Hf0.5Zr0.5O2:Y (6.25 cat%) in the monoclinic P21/c phase with compensating V_O on 1.56% of sites, polar-phase (001) in-plane lattice, ε∥ = +2%, this phase in its lowest-energy epitaxial orientation, single quasirandom Hf15Zr15Y2O63 supercell by LDA (remark: not checked against measurements) → mean static permittivity (at fixed strain) 18.0, static permittivity normal to the film (at fixed strain, with its long axis in the film's plane and its twofold axis in the film's plane) 20.2, mean optical permittivity 5.02, lowest principal static permittivity (at fixed strain) 15.5, middle principal static permittivity (at fixed strain) 18.2, highest principal static permittivity (at fixed strain) 20.2
stack of SiO2 on 4H-SiC(11-20), int. 1 by r2SCAN (remark: one small model of the interface; the same calculation in HSE06 missed its lab check) → valence band offset (VBM of 4H-SiC less that of amorphous SiO2) 2.00 eV, conduction band offset (CBM of amorphous SiO2 less that of 4H-SiC) 1.76 eV
low quartz (SiO2), boron–nitrogen defect pair (BSi–NO), charge -1, spin 1/2, about C1 symmetry, nucleus: N with 1 B at 1.53 Å and 1 Si at 1.69 Å, part of the defect and with the most spin by HSE06 → net p spin on the atom (in its PAW sphere) 0.545 electrons
Mn on the Cu site at the (112)[1-10] symmetric tilt grain boundary of θ-CuAl2, areal solute density 1.21 atoms/nm² by r2SCAN (remark: not checked against measurements; may include another fault beside the boundary; a lower structure may exist) → segregation energy from the same sort of site in bulk CuAl2 (negative if bound) (most stable site) -0.36 eV
a-InGaZnO (In:Ga:Zn = 3:1:2), O atom (neighbours In at 2.05 Å (which has 6 O), In at 2.11 Å (5 O), In at 2.20 Å (6 O)), non-defective cell, melt-quench realization 3, spectrum broadened by 1 eV, photon energies calibrated using the experimental ZnO peak by LAK with a full core hole on r2SCAN geometries (remark: such values missed their lab check; a learned potential made the glass) → onset of the O K-edge absorption (where the cross-section reaches 0.25 Mb) 531.43 eV, centroid of the O K-edge absorption (over 528 to 548 eV) 538.25 eV, peak energy of the O K-edge absorption (1st of 3 peaks) 533.5 eV, peak energy of the O K-edge absorption (2nd of 3 peaks) 535.7 eV, peak energy of the O K-edge absorption (3rd of 3 peaks) 537.6 eV
SiCl4 adsorbed on AlN(0001), with NH2 on three in four of the top Al atoms and NH3 on the rest, coverage 1.00 per nm², intact by rev-vdW-DF2//r2SCAN+rVV10 (remark: not checked against measurements; the slab has an unscreened polarization field; at best metastable, as a reacted form is lower in r2SCAN+rVV10) → adsorption energy (negative if bound) -0.35 eV
amorphous In-Zn oxide (In:Zn = 1:2), O atom (bonded to 1 In and 3 Zn; 3.47 Å from the defect) at an O vacancy holding one H (charge -1; as H on metal; the missing O was bonded to 4 In; nearest metals In at 1.9 Å, In at 2.2 Å, In at 2.3 Å, In at 2.7 Å and Zn at 2.9 Å) by HSE06 on r2SCAN geometries (remark: such values missed their lab check; a learned potential made the glass; it may ionize in a larger cell; metals trap two of the electrons, and in HSE06 such forms are almost never as stable as charge +1) → quadrupole coupling C_Q of ¹⁷O 3.33 MHz
H/Si(111) (1 ML, on-top sites), ordered monolayer of the alkene C14H25F3 (Si-H* + R-CH=CH2 → Si-CH2CH2R*, R = 12,12,12-trifluorododecyl), Γ = 3.91 molecules nm⁻², 2/cell by rev-vdW-DF2 (remark: this kind of calculation missed its lab check; such changes were mostly too negative) → change in work function on coating (the step in the vacuum level, with no band bending) 0.36 eV
HCOOH(a) → COOH(a) + H(a) on the Ir(111) facet by optB88-vdW//rev-vdW-DF2 (remark: not checked against measurements) → reaction energy (each species adsorbed separately) -0.64 eV
GaAs, chlorine replacing arsenic (ClAs), neutral charge state, relaxed off-site Cl configuration by PBEsol (partly with r2SCAN force constants) + T-matrix and Boltzmann transport (remark: the same calculation in r2SCAN missed its lab check; rough, as an atom is too loosely held to be harmonic) → threshold defect concentration (lowering the lattice thermal conductivity at 300 K by 10%) 2.1e+18 cm⁻³, threshold defect concentration (lowering the lattice thermal conductivity at 300 K by 50%) 3.6e+19 cm⁻³
monoclinic ZrO2 (P21/c), vacancy of Zr, net spin 1 μB at charge -3 and 0 μB at charge -4 by HISS + one-dimensional multiphonon theory with HSE06 coupling (remark: one charge is never the lowest (negative U); the host also self-traps holes; from an extrapolated curve; near or past the s-wave limit, so it only shows fast capture; such values missed their lab check badly, and real capture can be far faster) → direct multiphonon capture cross-section at 300 K (hole capture at charge -4) 7.9e-15 cm²
gaseous InH3(NHMe2), name: (dimethylamine)trihydridoindium by ωB97M-V//ωB97X-D3(BJ) (remark: not checked against measurements; the ion is at best metastable) → anion vertical detachment energy (the anion is in loosely held pieces) 1.42 eV